the gas-phase ion-pair formation e⁻ + TiCl3(hfac) → TiCl2(hfac)⁺ + Cl⁻ + e⁻, hfac: hexafluoroacetylacetonato by PBE0-D3(BJ)//ωB97X-D3(BJ) (remark: not checked against measurements) → thermochemical threshold energy at 0 K 7.29 eV
gas-phase dissociative ionization e⁻ + 4-MeOC6H4NH2 → C7H7O (SMILES COc1cc[c]cc1) + NH2⁺ + 2 e⁻, parent molecule: 4-methoxyaniline by CCSD(T)//ωB97X-D3(BJ) → thermochemical threshold energy at 0 K 15.50 eV
gas-phase dissociative electron attachment e⁻ + Hf(NMe2)3(NSi2H6) → Hf(NMe2)2(NSi2H6) + NMe2⁻ by r²SCAN-D4//ωB97X-D3(BJ) (remark: not checked against measurements) → thermochemical threshold energy at 0 K 3.47 eV
gas-phase ion-pair formation e⁻ + WCl5(OtBu) → WCl5⁻ + OtBu⁺ (rearranged) + e⁻ by r²SCAN-D4//ωB97X-D3(BJ) (remark: not checked against measurements) → thermochemical threshold energy at 0 K 5.94 eV
gas-phase electron-impact dissociative ionization Cr(C$_6$H$_6$) + e⁻ → Cr⁺ + C$_6$H$_6$ + 2e⁻ by ωB97M-V//ωB97X-D3(BJ) (remark: not checked against measurements) → thermochemical threshold energy at 0 K 6.82 eV
the gas-phase dissociative electron attachment e⁻ + RhCp(vtms)(CO) → Rh(vtms)(CO)⁻ + Cp, vtms: vinyltrimethylsilane by PBE0-D3(BJ)//ωB97X-D3(BJ) (remark: not checked against measurements) → thermochemical threshold energy at 0 K 1.69 eV
gas-phase dissociative electron attachment e⁻ + CoCp(CO)(SMe2) → CoCp(CO)⁻ + Me2S by r²SCAN-D4//ωB97X-D3(BJ) (remark: not checked against measurements; the double hybrid and the other functionals disagree; a ground state's spin is unsure) → thermochemical threshold energy at 0 K 0.06 eV
gas-phase dissociative ionization e⁻ + Mg(NHMe)(NEtMe) → Mg(NEtMe) + NHMe⁺ (rearranged) + 2 e⁻ by B2GP-PLYP-D3(BJ)//ωB97X-D3(BJ) (remark: not checked against measurements) → thermochemical threshold energy at 0 K 9.12 eV
the gas-phase dissociative ionization e⁻ + BMe3(OMe2) → BMe3 + Me2O⁺ + 2 e⁻ by ωB97M-V//ωB97X-D3(BJ) (remark: not checked against measurements) → thermochemical threshold energy at 0 K 9.91 eV
gas-phase dissociative electron attachment e⁻ + SbCl3(PMe3) → SbCl2(PMe3)⁻ + Cl by CCSD(T)//ωB97X-D3(BJ) (remark: not checked against measurements) → thermochemical threshold energy at 0 K 1.18 eV
dissociative electron attachment to gas-phase SnCl$_3$(OSiH$_3$) yielding SnCl$_2$(OSiH$_3$)⁻ + Cl by CCSD(T)//ωB97X-D3(BJ) (remark: not checked against measurements) → thermochemical threshold energy at 0 K -0.46 eV
gas-phase dissociative electron attachment e⁻ + AsMe2(NEtMe) → AsMe2⁻ + NEtMe by B2GP-PLYP-D3(BJ)//ωB97X-D3(BJ) (remark: not checked against measurements) → thermochemical threshold energy at 0 K 1.80 eV
gas-phase dissociative electron attachment e⁻ + NbCl5(NMe3) → NbCl4(NMe3)⁻ + Cl by B2GP-PLYP-D3(BJ)//ωB97X-D3(BJ) (remark: not checked against measurements) → thermochemical threshold energy at 0 K 0.73 eV
gas-phase dissociative electron attachment e⁻ + SbH2(NHtBu) → SbH(NHtBu) + H⁻ by B2GP-PLYP-D3(BJ)//ωB97X-D3(BJ) (remark: not checked against measurements) → thermochemical threshold energy at 0 K 2.05 eV
gas-phase dissociative ionization e⁻ + AlMe2(CH2SiMe3) → AlMe(CH2SiMe3) + CH3⁺ + 2 e⁻ by CCSD(T)//ωB97X-D3(BJ) (remark: not checked against measurements) → thermochemical threshold energy at 0 K 13.34 eV
gas-phase dissociative ionization e⁻ + GaMe3(py) → GaMe3⁺ + pyridine + 2 e⁻, py: pyridine by ωB97M-V//ωB97X-D3(BJ) (remark: not checked against measurements) → thermochemical threshold energy at 0 K 9.34 eV